Formula; Space group; System; Functional; Computed E_g [eV]
AuCNb2; P6_3/mmc; -; DFT (PBEsol); 0.00
ordered Sn0.5Ge1.5C; Cm; pressure: 8 GPa; PBEsol+SOC; 0.00